{"formula": "Mg3CdSe4", "sg": "Pmn21", "xc": "HSE06+D3", "computed band gap [eV]": 3.27}
{"formula": "monoclinic lanthanum monosilicate", "xc": "HSE06", "computed band gap [eV]": 6.21, "experiment": "optical gap = 4.94 eV (undoped, indirect-allowed Tauc plot, diffuse reflectance)"}
{"formula": "Ca₅Cu₄AuN₅", "sg": "P4₂/m", "xc": "HSE06", "computed band gap [eV]": 1.26}
{"formula": "Cs₂NdYTe₄", "sg": "P2/m", "xc": "HSE06", "remark": "4f levels left out", "computed band gap [eV]": 1.96}
{"formula": "Mo₂Ru₅Zn₃", "sg": "Cmcm", "xc": "r2SCAN", "computed band gap [eV]": 0.00}
{"formula": "Ba₈O₇(O₂)", "sg": "P4/mbm", "xc": "HSE06", "computed band gap [eV]": 3.42}
{"formula": "Ba₃UO₆", "sg": "R3̄", "xc": "HSE06", "computed band gap [eV]": 4.18}
{"formula": "CoNi₈Cu₆", "sg": "I4/m", "xc": "r2SCAN", "computed band gap [eV]": 0.00}
{"formula": "Na₂La₂Ti₂SiO₁₀", "sg": "I4/mmm", "xc": "r2SCAN", "computed band gap [eV]": 2.99}
{"formula": "KInGe₄Se₈S₂", "sg": "I4̄", "xc": "HSE06", "computed band gap [eV]": 2.95}
{"formula": "CuVO4", "sg": "C2/c", "xc": "r²SCANh", "computed band gap [eV]": 1.89}
{"formula": "bixbyite-type Zr₂ON₂", "sg": "Ibca", "xc": "HSE06", "computed band gap [eV]": 2.73}
{"formula": "tetragonal lithium manganese dioxide", "xc": "HSE06", "computed band gap [eV]": 3.56}
{"formula": "NaBiTiO₄", "sg": "P2₁/c", "xc": "r²SCANh", "computed band gap [eV]": 3.90}
{"formula": "AgAlSnSe₄", "sg": "I4̄", "xc": "HSE06", "computed band gap [eV]": 2.13, "experiment": "AgAlSnSe4 (tetragonal): band gap = 1.85 eV"}
{"formula": "Sr₂₃ThPoTe₇O₄₈", "sg": "P1̄", "xc": "r²SCANh", "computed band gap [eV]": 2.86}